First-principles data

We ran GGA-PBE on monoclinic Pt₃NiGe₂Si₂ (Pm) and found that its V/N is 15.4 Å^3/atom.